| Compound | Symmetry | System | Method | Remark | Result | observed |
|---|---|---|---|---|---|---|
| Gd₂ZrO₅ | C2/c, no. 15 | - | DFT-HSE06 | - | energy of formation -3.54 eV/atom | - |
| RuB₄ | Pnnm, no. 58 | - | r2SCAN+rVV10 | - | energy of formation -0.01 eV/atom | - |
| Pd₂Te₃(0001) surface | R-3m, no. 166 | - | r2SCAN+rVV10 | - | surface energy 0.35 J/m2 | - |
| CsLiCdTe₂ | I-4m2, no. 119 | - | DFT-HSE06 | - | theoretical least direct gap 2.38 eV; theoretical band gap with spin-orbit coupling 2.10 eV; density 4.87 g/cm³; energy above competing phases -38 meV/atom | - |
| paraguanajuatite (Bi₂Se₃) | - | - | r2SCAN+rVV10 | - | barrier to sliding 2.60 meV/Å²; barrier to sliding, at the harder gap if there are two 2.60 meV/Å² | - |
| TiSn₄O₁₀ | P-1, no. 2 | interstitial Na | the study of a defect in HSE06 (with r2SCAN's lattice and size correction) | - | defect's donor level by HSE06, below the conduction-band bottom 0.41 eV; defect's deepest level by HSE06, from the nearer band edge 0.41 eV | - |
| Ti₃N₂(01-15) surface | R-3c, no. 167 | - | DFT-r2SCAN | - | work function 3.18 eV | - |
| LuSc₁₅In₁₆S₄₈ | P1, no. 1 | - | HSE06+D3 | - | volume 22.4 Å³/atom | - |
| KSrVO₄ | Pnma, no. 62 | - | DFT-r2SCAN | - | net moment 0.00 μB/atom | - |
| Ca₃Pt₄Al₇ | C2/m, no. 12 | - | DFT-r2SCAN | - | theoretical band gap 0.00 eV | - |
| Ti2V2C3 | C2/m | (201) surface | r2SCAN+rVV10 | - | work function 3.77 eV | - |
| α-ThSi2-type LaGe₂(105) surface | I4₁/amd, no. 141 | - | DFT-r2SCAN | - | work function 3.60 eV | - |
| HfTa₂N | P4/nmm, no. 129 | Ni at infinite dilution | DFT (LDA) | - | heat of solution of Ni on Ta's site 0.12 eV; heat of solution of Ni on Ta's site at saturation 0.89 eV; change of volume by one atom of Ni on Ta's site -6.7 Å³ | - |
| Ba₂SrPd | Immm, no. 71 | - | DFT-r2SCAN | - | volume 48.9 Å³/atom | - |
| HgZn₇Ta₈O₂₈ | C2, no. 5 | - | r2SCANh | - | volume 13.6 Å³/atom | - |
| Pd₁₂SnBi₃(001) surface | P4/mmm, no. 123 | - | DFT-r2SCAN | - | surface energy 1.01 J/m2 | - |
| HfF₄ | C2/c, no. 15 | - | DFT-r2SCAN | - | density 7.06 g/cm³; energy above competing phases 7 meV/atom; cohesive energy 6.06 eV/atom | density = 7.13 g/cm³ (monoclinic), cohesive energy = 5.97 eV per atom (heats of formation) |
| Ta₂MoBe₂(111) surface | P4/mbm, no. 127 | - | DFT-r2SCAN | - | surface energy 3.15 J/m2 | - |
| Zr₅Sn₃C(21-30) surface | P6₃/mcm, no. 193 | - | r2SCAN+rVV10 | - | work function 4.46 eV | - |
| Ba₃Au₂ | R-3, no. 148 | - | r2SCAN+rVV10 | the magnetic order is undecided | largest atomic moment 0.03 μB; magnetisation 0.01 T; size of the spin polarisation at Fermi level 11 % | - |
| Na₂GeS₃(100) surface | P2₁/c, no. 14 | - | the study of adsorption in HSE06+D4 (starting from r2SCAN+rVV10's structures) | - | adsorption energy of H by HSE06+D4 1.00 eV | - |
| Zr7ReO16 | P1 | - | DFT-r2SCAN | - | volume 11.5 Å³/atom | - |
| LaNi₂In₂ | C2/m, no. 12 | - | r2SCAN+rVV10 | - | net moment 0.00 μB/atom | - |
| Sr5Cu2O8 | I4/mmm | (100) surface | DFT-r2SCAN | on (100), next to O and Sr | barrier to splitting adsorbed H2 in r2SCAN 0.16 eV; transition-state energy for splitting H2 in r2SCAN -0.04 eV; energy of H2's fragments side by side in r2SCAN -2.01 eV | - |
| Hf5Al2C3 | R-3m | interstitial N | DFT-r2SCAN | - | binding energy of one added N atom 1.86 eV; volume that one added N atom takes up 0.9 Å³; change of the cell's net moment with one N atom added 0.00 μB | - |
| CuAl₂Cr₃S₈ | R3m, no. 160 | - | DFT-r2SCAN | - | energy of formation -1.10 eV/atom | - |
| Pd₄Au₃ | Immm, no. 71 | - | DFT-r2SCAN | - | shear modulus 35 GPa; Young's modulus 99 GPa | - |
| ZrVSi | I4/mmm | - | DFT-r2SCAN | - | bulk modulus 143 GPa | - |
| TmZr₂Pd₉ | P4/mmm, no. 123 | - | DFT-r2SCAN | - | bulk modulus 172 GPa | - |
| SrEr₂O₄ | Pnma, no. 62 | - | DFT-HSE06 | 4f levels left out | theoretical least direct gap 5.33 eV | - |
| Sn11ReO24 | Pmmm | - | HSEsol | - | density 7.38 g/cm³; energy above competing phases 18 meV/atom | - |
| Sr₂ZnTeO₆ | C2/m, no. 12 | - | DFT-r2SCAN | - | energy of formation -2.25 eV/atom | - |